Simulation summary

r2SCAN+SOC predicts that Cd1 Pb1 Se4 Sn2 in No. 10 (+1.5% uniaxial strain along [100]) has a theoretical Eg of 0.00 eV. revPBE0 predicts that Ir4 Sb4 Se3 Te1 in No. 146 has a theoretical Eg of 2.47 eV. DFT-PBEsol gives Pt6 Sn1 Zr1 in No. 225 a theoretical Eg of 0.00 eV. MS-PBEl gives ordered NbSe₀.₅S₀.₅ in No. 25 a theoretical Eg of 0.00 eV. r2SCAN+rVV10 gives Bi1 O4 Sc1 in No. 15 a theoretical Eg of 1.29 eV. GW (G0W0@r2SCAN) gives GeSi3O8 in Cmmm a theoretical Eg of 7.20 eV. LAK predicts that C1 Mg1 Ni1 Rh2 in No. 123 (-0.8% biaxial strain in the (110) plane) has a theoretical Eg of 0.00 eV. hybrid DFT (HSE06) gives C2 Sb1 Sn1 Zr4 in No. 187 a theoretical Eg of 0.00 eV.